PBEsol predicts that rocksalt ZrN has an electron-phonon mass enhancement parameter λ of 0.689 and a conduction-electron mean free path at 300 K of 6.039 nm. Experiment gives it an electron–phonon coupling constant of 0.67.
r2SCAN predicts that BaPtP2 in No. 10 (remark: doubtful) has an electron-phonon mass enhancement parameter λ of 0.170 and a conduction-electron mean free path at 300 K of 15.43 nm.
r2SCAN predicts that Ti2MoAl5 in No. 25 has an electron-phonon mass enhancement parameter λ of 0.563 and a conduction-electron mean free path at 300 K of 4.394 nm.
PBEsol predicts that MoRu3 in Pmmn has an electron-phonon mass enhancement parameter λ of 0.637 and a conduction-electron mean free path at 300 K of 3.939 nm.
r2SCAN gives Mo2VN3 in No. 38 an electron-phonon mass enhancement parameter λ of 0.728 and a conduction-electron mean free path at 300 K of 3.990 nm.
PBEsol predicts that Ta3Au in Cmmm has an electron-phonon mass enhancement parameter λ of 0.495 and a conduction-electron mean free path at 300 K of 5.739 nm.
r2SCAN predicts that Cu2Pt in No. 63 has an electron-phonon mass enhancement parameter λ of 0.105 and a conduction-electron mean free path at 300 K of 35.89 nm.
r2SCAN gives WRu3 in No. 59 an electron-phonon mass enhancement parameter λ of 0.721 and a conduction-electron mean free path at 300 K of 3.247 nm.